| formula | space group | system | theory | remark | result |
|---|---|---|---|---|---|
| Zr3N2 (zirconium nitride) | R-3m, no. 166 | (01-15) surface | r2SCAN | on (01−15), with the saddle 0.55 eV below the gas | activation barrier Ea for dissociative adsorption of H2O(g) calculated with the r2SCAN functional 0.00 eV |
| InTi2N MAX phase | - | dilute Y impurity | r2SCAN | - | ΔH_sol(Y) 0.09 eV; solution energy of Y referenced to its chemical potential at saturation 1.50 eV; change in crystal volume on incorporating a single yttrium impurity 12.2 Å^3 |